rev-vdW-DF2 gives Zr3S2TeSe3 [#1] an energy of mixing from Zr3S2Se4 and Zr3S2Te4 in the R3 structure of 3.415 meV/atom.